With LDA, we obtain for HfTi₃C₃Si in R3m ([0001] axis strained uniaxially by +0.5%) a density of states within about 0.2 eV of the Fermi level of 0.300 states/eV per atom.

With r2SCAN+D3(BJ), we obtain for Hf₂ZrSn₂Te₁₀ in P3̄m1 a density of 6.856 g/cm³, a mean distance to the nearest neighbour of 2.910 Å, a lattice constant a of 4.030 Å, a lattice constant c of 33.78 Å and a mean distance from the Te site to its 3 nearest neighbours of 2.910 Å.

With r2SCAN+D3(BJ), we obtain for C₃H₆N₈ in P1̄ ((001)-plane biaxial strain: +1%) an energy relative to the unstrained cell of 0.225 meV/atom and a mean in-plane stress, positive in tension of 0.454 GPa.

With SevenNet-l3i5 (machine-learned potential), we obtain for TaNbIr in Fmmm a formation energy of -0.4 eV/atom.

With PBEsol, we obtain for SrY2S4 in P2/m an elastic Debye temperature of 335.2 K.

With PBEsol, we obtain for cooperite (PtS) ((001)-plane biaxial strain: -1.5%) (remark: without LO-TO splitting) a highest zone-center phonon of 480 cm-1.

Calculations on CuO in P4/nmm with LDA (remark: doubtful: it includes the strain energy of another functional's geometry) yield an energy relative to the Cmce structure of 46.01 meV/atom.

With vdW-DF3-opt1, we obtain for BaYCuTe₃ in Cmcm a calculated band gap of 0.4 eV.

Calculations on PbBiSe2F in P4/nmm (on the lattice of BaBiSe2F) with PBEsol yield an onset of strong absorption (10 per μm) of 1.094 eV, a reflectance at 589 nm of 49.48 %, a refractive index at 589 nm of 3.150, an extinction coefficient at 589 nm of 2.778, a refractive index at 193 nm of 0.974 and an extinction coefficient at 193 nm of 1.524.

With r²SCAN, we obtain for BaRhIrSi2 in I-4m2 a volume of 21 Å³/atom.

Calculations on CsRbPdC₂ in P3m1 with r2SCAN+rVV10 yield a formation energy of -0.1 eV/atom.

With HSE06, we obtain for SnC₂N₂O₂ in P1̄ a calculated smallest direct gap of 4.636 eV.

Calculations on ordered Sn₁.₅Si₁.₅C in P3m1 with MACE-MPA-0 (machine-learned potential) (remark: without LO-TO splitting) yield a highest zone-center phonon of 662 cm-1.

With LDA, we obtain for Ge₂Bi₂S₅ in P3̄m1 ((0001)-plane biaxial strain: +2.4%) an onset of strong absorption (10 per μm) of 1.344 eV, a reflectance at 589 nm of 54.93 %, a refractive index at 589 nm of 5.896, an extinction coefficient at 589 nm of 2.186, a refractive index at 193 nm of 0.935 and an extinction coefficient at 193 nm of 1.466.

With SCAN, we obtain for CaBi₂SiO₆ in R3 a calculated band gap of 3.1 eV.

Calculations on Na₂H₄InO₄I in P4/nmm with HSE06 yield a calculated band gap of 4.4 eV.